DFT results

PBEsol (partly with r2SCAN force constants) + T-matrix and Boltzmann transport gives a vanadium dopant on a Si site in 4H-SiC (space group P6_3mc, #186) (quasicubic silicon position in the 4H lattice, net charge -1, 2 unpaired e⁻, defect conc. 1 x 10^20 cm^-3, free-carrier scattering not included) (remark: the same calculation in r2SCAN missed its lab check on dopants that give free carriers; the defect's scattering is probably a little low; leaves out scattering by the defect's spin or reorientation; from a small supercell, whose images affect the defect strongly; sensitive to a small gap between the defect's levels) a mean phonon scattering rate at 2 THz due solely to defect-induced IFC changes of 0.22 ns⁻¹, a mean phonon scattering rate at 3 THz due solely to defect-induced IFC changes of 1.2 ns⁻¹, a mean phonon scattering rate at 4 THz due solely to defect-induced IFC changes of 5.3 ns⁻¹, a mean phonon scattering rate at 6 THz due solely to defect-induced IFC changes of 120 ns⁻¹, a mean phonon scattering rate at 8 THz due solely to defect-induced IFC changes of 100 ns⁻¹ and a mean phonon scattering rate at 12 THz due solely to defect-induced IFC changes of 57 ns⁻¹.